DFT results

- Al₇BN₈ (space group No. 8), interstitial Ni atom (Niᵢ), chemically ordered alloy: HSE06 r_min(Ni–N), charge state q = +2 1.82 Å, r_min(Ni–B), charge state q = +1 1.85 Å, r_min(Ni–B), charge state q = 0 1.79 Å, r_min(Ni–B), charge state q = -2 1.91 Å